First-principles data

[r2SCAN+rVV10] 1T-zirconium disulphide: crystallographic density D_x = 3.76 g/cc, formation energy with respect to competing phases = -55 meV per atom, cohesive energy E_c = 5.84 eV per atom [measured: density 3.82 g/cm³ (hexagonal, theoretical density), cohesive energy 5.98 eV per atom (heats of formation)]
[r2SCAN] (111)-oriented Mg3Au2Zn surface (Cmmm): E_surf = 0.98 J/m²
[HSE06] Nd3HoO6 (R-3) (remark: 4f levels left out): theoretical VBM–CBM gap = 5.47 eV
[r2SCAN] γ-manganese tetraphosphide: bulk modulus = 144 GPa